First-principles data

Calculations on a S_i center in tetragonal titanium aluminide [P4/mmm] (S2 partial pressure of 1 bar, provided no compound precipitates) with RPBE on rescaled r2SCAN geometries (remark: not checked against measurements; run without spin, though r2SCAN would give the crystal moments) yield a common logarithm of the equilibrium S-to-host atom ratio in solid solution at 100 °C of -7.1, a common logarithm of the equilibrium S-to-host atom ratio in solid solution at 400 °C of -6.4 and a common logarithm of the equilibrium S-to-host atom ratio in solid solution at 800 °C of -6.0.
Calculations on the Zr(OH)3-NH2 + OH⁻ reaction in water (Zr–N cleavage, cluster model of an oxidized Zr nitride surface) (hydrolysis reaction, 3 additional explicit waters, etchant concentration 1 mol/L) with DLPNO-CCSD(T)/CBS//B3LYP-D4 plus ωB97M-V/SMD solvation (remark: this method missed its lab check; the change with temperature is unreliable; the metal has fewer neighbors than in many solids, so may react far more easily than its film; the metal may hold too few waters; ωB97M-V's barriers on metals are below measured ones) yield a log10 of the Eyring rate constant per bond (s⁻¹) at 80 °C and 1 M etchant of 6.2.
With PBE0-D3(BJ)//ωB97X-D3(BJ), we obtain for the gas-phase dissociative ionization e⁻ + Ta(NEt)F3 → TaF3 + NEt⁺ (rearranged) + 2 e⁻ (remark: not checked against measurements) a minimum energy thermochemically required for the reaction at 0 K of 12.68 eV.
With r2SCAN-D4//ωB97X-D3(BJ), we obtain for the gas-phase dissociative electron attachment e⁻ + SiFCl3 → SiFCl2 + Cl⁻ (remark: not checked against measurements) a minimum energy thermochemically required for the reaction at 0 K of 1.11 eV.
Calculations on the aqueous reaction H2O2 + SiH3(GeH3) → H2O + SiH3(OGeH3) (undissociated molecules at 1 mol/L in pure water, no explicit solvent) with PBE0-D3(BJ)/SMD//B3LYP-D4 (remark: checked against only a few measurements) yield a ΔG_rxn at 25 °C of -405.8 kJ/mol.
With harmonic transition-state theory on RPBE//rev-vdW-DF2, we obtain for TiF* + H* → Ti* + HF* over the N/Ti-terminated TiN (100) surface (remark: a structure isn't fully relaxed; freeing the products takes more than this barrier; a reactant or product has no intact minimum) a log10(kf/s⁻¹) at 200 °C, per site at unit coverages of -10.1, a log10(kf/s⁻¹) at 300 °C, per site at unit coverages of -6.1 and a log10(kf/s⁻¹) at 400 °C, per site at unit coverages of -3.2.
Calculations on perovskite-structured SrTiO3 (Cc phase under +1% (111) epitaxial strain) with HSE06 on r2SCAN+rVV10 geometries (remark: not checked against measurements) yield a calculated energy gap of 3.5 eV.
With rev-vdW-DF2, we obtain for atomic hydrogen adsorbed on NiSi(111) exposing both Ni and Si atoms (remark: this method missed its lab check) a formation energy E_f with respect to gaseous H2 of -0.61 eV.
With TASK on r2SCAN geometries, we obtain for InGaZnO4 (R3m) containing 3.1×10²¹ cm⁻³ of Nb_In defects (25% of In sites) (crystal with Ga and Zn in separate layers, periodic array of neutral dopants, at the undoped r2SCAN lattice, site symmetry 3m, no spin-orbit coupling) (remark: not checked against measurements; another form is close in energy, and other methods may prefer it; dopant states pin the Fermi level, so the carrier count is an estimate) a band velocity relative to the undoped band's (corrected for the array's band folding, conduction band, at the level that 0.5 electrons per dopant would reach) of 0.93, a spectral weight kept by the unfolded band (conduction band, at the level that 0.5 electrons per dopant would reach) of 83 %, a share of the band on Nb (conduction band, at the level that 0.5 electrons per dopant would reach) of 9.5 % and a share of the band on the replaced atom before doping (conduction band, at the level that 0.5 electrons per dopant would reach) of 5.9 %.
With r2SCAN, we obtain for an O atom (bonded to 1 In, 1 Ga and 1 Zn; 3.46 Å from the defect) at interstitial H (charge -1; as a hydroxyl; nearest metals Zn at 2.4 Å, Ga at 2.6 Å, In at 2.6 Å, In at 2.9 Å and Zn at 3.2 Å) in amorphous InGaZnO4 (remark: not checked against measurements; a learned potential made the glass; it may ionize in a larger cell; metals trap two of the electrons, and in HSE06 such forms are almost never as stable as charge +1; includes a lasting rearrangement of the glass; without the cell's charged background, about 0.2 eV higher per unit of positive charge; with the core hole its sign may differ) an initial-state oxygen 1s core-electron binding energy minus its mean value in the film without defects of -0.09 eV and an initial-state chemical shift of the O 1s XPS binding energy from the same atom's defect-free value of -0.25 eV.
Calculations on a self-supporting film (orientation (001), thickness 1.25 nm) of orthorhombic titanium monosilicide [Pnma] (thickness 20 atomic layers, two mixed Si/Ti surfaces, each cut 1.13 Å above the underlying Si/Ti layer) with RPBE on rescaled r2SCAN geometries (remark: not checked against measurements) yield a formation energy per atom relative to the parent bulk crystal at 0 K of 0.262 eV per atom and an excess energy normalized by the nominal surface area at 0 K of 1.74 J m⁻².
With r2SCAN, we obtain for Gd/Ta co-substituted Pca2₁ HfO2 (Gd on 6.25% of cation sites, Ta on 6.25% of cation sites) (zero external stress, single Hf28Gd2Ta2O64 SQS cell, lowest-lying free (unconstrained) switching path found, 32-f.u. cell) (remark: not checked against measurements) a polarization reversal barrier of 59.2 meV per formula unit.
Calculations on H interstitial in a stack of amorphous HfO2 between two TaN(001) electrodes with 4.8 more O per nm² (1.8 Å from the outermost electrode layer at interface 1, areal density 8.0×10¹³ cm⁻²) with HSE06 (remark: one site in one model; only its sign was checked against measurements) yield an electron barrier shift (positive for an increase in effective work function) of 0.07 eV.
Calculations on an As_Ga center in corundum-type gallium oxide (uncharged defects, concentration 1×10^20 cm^-3) with PBEsol (partly with r2SCAN force constants) + T-matrix and Boltzmann transport (remark: the same calculation in r2SCAN missed its lab check) yield a mean phonon-defect scattering rate τ⁻¹ at a frequency of 1.5 THz of 1.0 ns⁻¹, a mean phonon-defect scattering rate τ⁻¹ at a frequency of 2 THz of 3.7 ns⁻¹, a mean phonon-defect scattering rate τ⁻¹ at a frequency of 3 THz of 52 ns⁻¹, a mean phonon-defect scattering rate τ⁻¹ at a frequency of 4 THz of 66 ns⁻¹, a mean phonon-defect scattering rate τ⁻¹ at a frequency of 6 THz of 23 ns⁻¹ and a mean phonon-defect scattering rate τ⁻¹ at a frequency of 8 THz of 65 ns⁻¹.
With RPBE, we obtain for an interstitial fluorine impurity at a Σ5 [001](310) symmetric tilt boundary in NiAl (CsCl structure) (with 1.29 solute atoms per square nanometre) (remark: not checked against measurements) an energy of segregation from the same kind of site in bulk NiAl to the most stable site (negative if bound) of -2.04 eV.
Calculations on a Zn atom (bonded to 4 O at 1.92 to 2.02 Å) in a-InGaZnO (In:Ga:Zn = 2:2:1) (defect-free quenched configuration #8) with r2SCAN with semicore states (remark: such values missed their lab check; a learned potential made the glass) yield a nuclear quadrupole coupling constant C_Q of ⁶⁷Zn of 16.3 MHz.